- m-hafnium(IV) oxide, Ta–La complex (Ta_Hf–La_Hf), charge -1, spin 1/2, about C1 symmetry, nucleus: Ta with 7 O at 1.98 to 2.25 Å, part of the defect and with the most spin: PBEsol on HSE06 geometries (remark: transition-metal guests' couplings missed their lab check; much of the isotropic part may be the PAW potential's error; the PAW potential made test molecules' isotropic parts too large; the orbital term is left out, and may be large; the isotropic part lacks core polarization) isotropic hyperfine interaction parameter for tantalum-181 -266 MHz